According to r2SCAN+D3(BJ), Ga₂SeTe in R3m, No. 160 has a hole mass (harmonic mean over directions) of 0.272 m_e.